Computed values

crystal	space group	system	functional	remark	result
reaction NH* + O* → OH* + N* on Si-terminated CoSi2(111) precovered with 16.1 Si per nm²	-	lateral cell area: 1.12 nm²	rev-vdW-DF2	this method missed its lab check on clean surfaces' barriers; the surface itself rearranges	reverse activation barrier from the separately adsorbed products 0.83 eV
Si–N bond cleavage in SiF3-N(SiH3)2 (silicon nitride cluster model) via acid hydrolysis with aqueous H3O⁺	-	extra explicit waters: 3, etchant: 1 M, mechanism: associative	r2SCAN-D4/SMD//B3LYP-D4	this method missed its lab check	Gibbs energy of the reactant complex relative to the separated reactants (25 °C) 36.4 kJ/mol; Gibbs energy of the first transition state relative to the separated reactants (Si-O forms, 25 °C) 58.1 kJ/mol; Gibbs energy of the first intermediate relative to the separated reactants (adduct, 25 °C) 53.3 kJ/mol; Gibbs energy of the second intermediate relative to the separated reactants (adduct, 25 °C) 53.7 kJ/mol; Gibbs energy of the third transition state relative to the separated reactants (H transfer, 25 °C) 58.8 kJ/mol; Gibbs energy of the third intermediate relative to the separated reactants (adduct, 25 °C) 30.4 kJ/mol
O vacancy near the amorphous Al2O3/amorphous InGaZn4O7 interface	-	2.6 Å into the amorphous InGaZn4O7 from interface 2, total charge +1, reaction: H in the O vacancy → the vacancy + H on a nearby anion	r2SCAN + transition-state theory with a kT/h prefactor	one path at one site in one model; not checked against measurements	log10 of the zero-point-corrected forward rate per second (at 125 °C) -7.4; log10 of the zero-point-corrected forward rate per second (at 400 °C) 1.1
an extra O atom in amorphous Ru50Ta50	-	in one cell, at the highest saddle of the easiest endless path, with nearby atoms Ta 2.00, Ta 2.04, Ru 2.10 Å away	DFT-r2SCAN	a learned potential made the glass	Bader charge of O -1.25 e; rough partial volume of O 8.8 Å³; largest displacement of a host atom (one of Ru) 0.99 Å
monoclinic HfO2	P2_1/c, #14	Os_Hf center, lowest-energy configuration for each charge state	DFT-HSE06	the supercell may bias an open shell's anisotropy; not checked against measurements	slope of the formation energy with tensile biaxial strain in the (001) plane (charge +1, Fermi level at the valence band top) 144 meV/%; slope of the formation energy with tensile strain under uniaxial stress along [100] (charge +1, Fermi level at the valence band top) 44 meV/%
clean Co(0001)	-	ordered monolayer of the amine C12H27N (R-NH2 → RNH2*, R = dodecyl)	rev-vdW-DF2	not checked against measurements; a small difference, which magnifies errors	reaction energy per added molecule (on going from 3.81 to 4.76 per nm², negative if favourable) -1.6 eV; reaction energy per added molecule (on going from 4.76 to 5.44 per nm², negative if favourable) -1.1 eV
clean W(110)	-	(cyclopentadienyl)tris(dimethylamido)hafnium adsorbed on a full inhibitor layer of methanethiol (bound by MeSH → CH3S* + ½ H2; 8.1 per nm²), less one molecule per cell,, slab cell with a surface area of 1.48 nm²	r2SCAN+rVV10	not checked against measurements; the reference layer relaxed to a lower form	molecular adsorption energy (negative if bound) -0.73 eV
a-In–Ga–Zn–O with cation ratio In:Ga:Zn = 2:2:1	-	Ga atom (bonded to 4 O; 3.01 Å from the defect) at interstitial H (charge -1; as H on metal; nearest metals In at 1.9 Å, In at 2.0 Å, Ga at 2.8 Å, Ga at 3.0 Å and In at 3.3 Å)	HSE06 on r2SCAN geometries	such values missed their lab check; a learned potential made the glass; usually not the lowest form at this charge	quadrupole coupling C_Q of ⁷¹Ga 14.8 MHz